DFT results

| formula | space group | functional | volume [Å³ per atom] |
|---|---|---|---|
| Cs2MgI3Br | #71 | r²SCAN+rVV10 | 42.0 |